Calculated properties

| compound | symmetry | system | theory | remark | result |
|---|---|---|---|---|---|
| a free-standing (001) film of 6 cation layers cut from monoclinic (P21/c) HfO2 | - | with 2 HF taken up on each face per 26 Å² cell | one-shot HSE06 on r2SCAN+rVV10 orbitals and geometries | not checked against measurements; sensitive to the arrangement of H; the k-mesh can miss a band edge | E_vac − E_CBM(bulk) at the surface with the higher vacuum level 2.90 eV; bulk-based EA of the surface with the lower E_vac 2.33 eV |
| zincblende Si0.5Ge0.5 | F-43m, No. 216 | B_Si-V_Si, an ordered alloy, charge 0, spin 1/2, about Cs symmetry, nucleus: Si with 4 Ge at 2.40 to 2.41 Å, 6.11 Å from the atom with the most spin, mean of 2 alike | HSE | the isotropic part lacks core polarization | eigenvalue of A(²⁹Si) closest to zero -8.46 MHz; ²⁹Si hyperfine parameter A_2 (principal values ordered by magnitude) -8.90 MHz; silicon-29 hyperfine interaction along the principal axis of strongest coupling -15.8 MHz |
| interstitial Ru in amorphous Ga2O3 | - | charge state +4, ground-state site in each structural model, averaged over models | r²SCAN | this method missed its lab check; a learned potential made the glass | nearest-neighbor distance of Ru 1.88 Å |
| amorphous indium-gallium oxide (3:1 In:Ga) | - | O atom (bonded to 4 In at 2.11 to 2.32 Å), no defects, quench #1 | LAK on r2SCAN geometries | such values missed their lab check; a learned potential made the glass | ¹⁷O C_Q -3.42 MHz |
| isolated neutral B–Si atom pair | - | lowest electronic state found, relative to the separated-atom limit | scalar-relativistic ωB97M-V | not checked against measurements | potential energy of interaction with the atoms 1.3 Å apart 4.329 eV; potential energy of interaction with the atoms 1.4 Å apart 1.361 eV; potential energy of interaction with the atoms 1.5 Å apart -0.688 eV; potential energy of interaction with the atoms 1.6 Å apart -2.097 eV |
| antipolar orthorhombic (Pbca) Hf0.5Zr0.5O2 doped with 6.25 cat.% Sn | - | fully relaxed, single Hf15Zr15Sn2O64 SQS | HSE06 on r2SCAN+rVV10 geometries | not checked against measurements | calculated electronic band gap (counting any defect levels) 5.5 eV |
| gaseous Mo(MeCp)(CO)(NO) | - | name: carbonyl(methylcyclopentadienyl)(nitrosyl)molybdenum | B2GP-PLYP-D3(BJ)//ωB97X-D3(BJ) | not checked against measurements; spin-contaminated | vertical electron affinity (VEA) 0.60 eV; AEA 0.96 eV; first VDE of the corresponding monoanion 2.32 eV |
| Ge3 Pd1 Sr1 | I4mm, No. 107 | r2SCAN-relaxed structure | r²SCAN | - | average Fermi velocity 8.67 ×10⁵ m/s |
| the aqueous cleavage of the Ge-Si bond of Ge(SiH3)2(OH)-SiH3 (a cluster model of SiGe) by HF | - | 3 further explicit waters, etchant at 1 mol/L, direct path with no adduct | ωB97M-V/SMD//B3LYP-D4 | this method missed its lab check; the change with temperature is unreliable; ωB97M-V's barriers for Ge and SiGe are far above those from measured etch rates | effective activation Gibbs energy at 80 °C (maximum rise above the lowest preceding minimum, reactants included) 167.7 kJ/mol; log10 of the Eyring rate constant per bond (s⁻¹) at 80 °C and 1 M etchant -11.9 |
| [Bi(H2O)8]³⁺(aq) + C5H7O2⁻(aq) ⇌ [Bi(C5H7O2)(H2O)6]²⁺(aq) + 2 H2O | - | ligand, in any protonation state: acetylacetonate | PBE0-D3(BJ)/SMD//B3LYP-D4 with 12 explicit outer waters | the same calculation in ωB97M-V/SMD missed its lab check; the method's mean absolute error on like measurements is 2.2 log units | common logarithm of the equilibrium binding constant at 25 °C 10.7 |
| GaAs(110), with one OH on each top Ga and one H on each top As | - | etch step *Ga + *AsH2 + HCl(g) → *Ga-Cl + AsH3(g) (HCl turning AsH2 into AsH3; once the site has reacted with 1 HCl), A = 1.35 nm² per surface cell | r2SCAN+rVV10 | not checked against measurements; a better way to the gas may need less; a surface atom is also pulled from its site; the surface is metastable, as it has a lower form | product desorption energy 0.15 eV |
| amorphous SiO2 surface at a coverage of 4.1 Si-CH3 groups per nm² | - | surface C atom (bonded to 3 H, and to C of the adsorbate; 0.8 Å below the adsorbate-free surface's top heavy atom) beside reacted C2H4 (turned into C3H7 (with CH3 from the slab, on Si)), 0.69 nm⁻² coverage | HSE06 ΔSCF on r2SCAN+rVV10 geometries | its lab check passed, but had no case like this; one small patch, and a learned potential made the glass; other products may be lower | C 1s BE (vs. E_vac of the adsorbate-free surface, one-point calibration to experiment) 289.53 eV |